## Nb2Ti2CN3 (space group Cmmm), -0.75% uniaxial strain along [001]
DFT-PBEsol results
average DOS within approximately ±0.2 eV of the Fermi level: 0.395 states/eV per atom
E<sub>strained</sub> − E<sub>unstrained</sub>: 0.778 meV per atom
uniaxial stress σ (positive in tension): -2.927 GPa

## P (space group Cmce), ε<sub>biax</sub> = +1% in the (010) plane
DFT (LDA) results
average DOS within approximately ±0.2 eV of the Fermi level: 0.046 states/eV per atom
E<sub>strained</sub> − E<sub>unstrained</sub>: 1.831 meV per atom
average in-plane normal stress (+ tensile, − compressive): 1.690 GPa

## BiSe (space group P6<sub>3</sub>/mmc)
PBE+D3(BJ) results
average DOS within approximately ±0.2 eV of the Fermi level: 0.513 states/eV per atom
average Fermi velocity: 8.108 10⁵ m/s
E − E(P-3m1): 154.7 meV per atom

## Zr2CTl (space group P63/mmc), on the lattice of Zr2CSn
PW91 results
average DOS within approximately ±0.2 eV of the Fermi level: 0.315 states/eV per atom

## Nb<sub>4</sub>BPS<sub>2</sub> (space group P-3m1)
DFT-r2SCAN results
average DOS within approximately ±0.2 eV of the Fermi level: 0.491 states/eV per atom

## CuO (space group P6<sub>3</sub>mc)
DFT-PBEsol results
average DOS within approximately ±0.2 eV of the Fermi level: 1.107 states/eV per atom
average Fermi velocity: 2.412 10⁵ m/s

## body-centered cubic La
DFT-PBE results
average DOS within approximately ±0.2 eV of the Fermi level: 2.946 states/eV per atom
average Fermi velocity: 2.827 10⁵ m/s

## B2 LiAu, shear strain of +4.5% between the [001] and [110] directions
AM05 results
average DOS within approximately ±0.2 eV of the Fermi level: 0.253 states/eV per atom
E<sub>strained</sub> − E<sub>unstrained</sub>: 4.822 meV per atom
shearing stress (τ): 2.235 GPa

## 1T-PtSe2 (space group P-3m1), +2.4% biaxial strain in the (0001) plane, other dimensions held
DFT (LDA) results
average DOS within approximately ±0.2 eV of the Fermi level: 0.259 states/eV per atom

## Ag<sub>2</sub>In<sub>4</sub>Sn (space group I4mm), ε<sub>biax</sub> = +0.8% in the (100) plane
DFT-PBE results
average DOS within approximately ±0.2 eV of the Fermi level: 0.431 states/eV per atom

## ZrTi<sub>2</sub>Nb<sub>2</sub>N<sub>5</sub> (space group R3m), [0001] axis strained uniaxially by -1.2%
DFT-r2SCAN results
remark: doubtful: the k-mesh, or the interpolation on it, may be too coarse
average DOS within approximately ±0.2 eV of the Fermi level: 0.431 states/eV per atom

## NbMoSe<sub>4</sub>, atomically thin sheet, both in-plane lattice constants changed by +0.75%
GFN1-xTB (tight binding) results
average DOS within approximately ±0.2 eV of the Fermi level: 0.739 states/eV per atom
E<sub>strained</sub> − E<sub>unstrained</sub>: 0.998 meV per atom
mean normal membrane stress (tension positive): 0.559 N/m